First-principles data

ScPd₂Mg₂ [P-3m1] by PET-OMAD-S (machine-learned potential) => mean atomic volume 19.1 Å³ per atom
CuGaC₄N₄ [P-43m] by LDA => mean clamped-ion dielectric constant 2.956, polarization-averaged long-wavelength refractive index 1.719, double refraction (ne − no) 0.000
CsSrIrH₆ [F-43m] by r2SCAN (remark: without LO-TO splitting) => ω_max(Γ) 2011 cm⁻¹
Pt₃IrSi₂ [P-4m2] by HSE06 => E_f -0.90 eV atom⁻¹